{"formula": "ordered FrTlI₁.₅Br₀.₅", "sg": "Pm", "case": "uniaxial [001] strain of +1%", "xc": "DFT-r2SCAN", "volume [Å³/atom]": 50.3}
{"formula": "ordered NaCd₀.₅Zn₀.₅F₃", "sg": "Fm-3m", "xc": "PET-MAD-S 1.6 (machine-learned potential)", "volume [Å³/atom]": 14.4}
{"formula": "ordered Ga₀.₈Al₀.₂As₀.₂Sb₀.₈", "sg": "R3m", "xc": "DFT-PBEsol", "Debye temperature Θ_D from the average sound velocity [K]": 267.9}
{"formula": "Tl4AgBr3I2", "sg": "C2/m", "xc": "r2SCAN+SOC", "volume [Å³/atom]": 36.4}
{"formula": "Co₂NiIn₂", "sg": "R3m", "xc": "DFT-r2SCAN", "volume [Å³/atom]": 14.9}
{"formula": "Ca₃AgSn₂", "sg": "P4/mmm", "xc": "DFT-r2SCAN", "formation enthalpy [eV atom⁻¹]": -0.56}
{"formula": "Cs₂RbMg₃H₉", "sg": "R-3m", "case": "uniaxial [11-20] strain of -2%", "xc": "SG4", "volume [Å³/atom]": 15.4}
{"formula": "GaAl₃BAs₅", "sg": "R3m", "case": "-2.25% equibiaxial strain in (0001), other strain components zero", "xc": "vdW-DF-cx", "calculated electronic band gap [eV]": 0.48}
{"formula": "TiNbRu₂", "sg": "Fm-3m", "xc": "WC+SOC", "⟨v_F⟩ [10⁵ m/s]": 3.126}
{"formula": "Ir₆Zn₃ZrAl₂", "sg": "Immm", "case": "(100) plane strained biaxially by -1.5%", "xc": "HISS", "volume [Å³/atom]": 13.7}
{"formula": "Ni₂SnSb", "sg": "P-6m2", "xc": "r2SCAN+rVV10", "formation enthalpy [eV atom⁻¹]": -0.28}
{"formula": "Sc₂SrSnO₆", "sg": "R3", "case": "at the lattice parameters of Sc₂CaSnO₆", "xc": "DFT-PBEsol", "static dielectric constant κ": 15.0}